Within PET-OMat-S (machine-learned potential), germanium (111) (hydrogen-terminated film, 16.4 Å thick) is found to have a γ (relative to bulk and molecular H2) of 0.217 J m-2.
CsRbSb2O6 (space group Fm-3m) was studied in GGA-PBEsol, where its incompressibility equals 128 GPa.